1. an adatom of Cr on free-standing monolayer 1T-SnS2: rev-vdW-DF2 (remark: the adatom has sunk in, nearly as a split interstitial; not checked against measurements) E_f(q = 0), μ_Cr = μ(bcc Cr) 0.64 eV